compound  space group  case  theory  remark  resistivity from phonons at 300 K (in the basal plane) [μΩ cm]  resistivity from phonons at 300 K (along c) [μΩ cm]  electron-phonon coupling constant λ  electrons' mean free path at 300 K [nm]
AlZr3Ti2  P4/mmm  -  DFT (PBEsol)  doubtful  67.67  135.0  1.309  1.356
NiAs-type titanium arsenide  -  -  DFT (PBEsol)  -  51.02  24.66  0.344  3.606
MgZn6In  P-6m2  on the lattice of MgCu6In  r2SCAN meta-GGA  -  8.568  7.114  0.405  11.99
Ba2SrCaCu  P4/mmm  on the lattice of Ba2SrCaAg  DFT (PBEsol)  -  37.71  41.52  0.171  10.57
CaNiSiGe2  I4mm  on the lattice of CaPtSiGe2  r2SCAN meta-GGA  -  23.25  32.51  0.552  6.278
LaIrCu  P-6m2  -  r2SCAN meta-GGA  -  30.82  53.77  0.378  5.385
MgYCu2Ga2  P-3m1  -  r2SCAN meta-GGA  -  14.07  26.45  0.476  6.974
Ti5W4  P-3m1  on the lattice of V5W4  DFT (PBEsol)  -  59.24  40.16  1.259  1.704